{"compound": "Br5CsNiRb", "space_group": "Imm2", "system": "on the lattice of CsRbNiCl5", "method": "HSE", "net magnetization [μB per atom]": 0.12}
{"compound": "Ir2MgN6", "space_group": "Cmmm", "method": "GGA-PBEsol", "formation energy from the elements [eV per atom]": 0.89}